Computed values

At the r²SCAN+rVV10 level, Ba4Bi2O (I4/mmm) shows an energy above hull of 0.0 meV/atom, a cohesive energy of 4.13 eV/atom, a density of 6.33 g/cm³ and a formation energy with spin-orbit coupling of -1.710 eV/atom.
According to r²SCAN, Mg4NiZn (I4/mcm) has a volume of 18.4 Å³/atom.
According to r²SCAN+U, ferric arsenate (FeAsO4) (No. 82) has a Neel temperature of 17 K, a mean field temperature of 26 K, a Curie Weiss temperature of -55 K, a magnon bandwidth of 4.2 meV, a fastest magnon speed of 2.5 km/s and a slowest magnon speed of 0.91 km/s.
According to r²SCAN, RuRhZnSi (No. 216) has a colour CIELAB (L*) of 72, a colour CIELAB (a*) of -3, a colour CIELAB (b*) of -2 and a colour CIELAB (C*) of 4.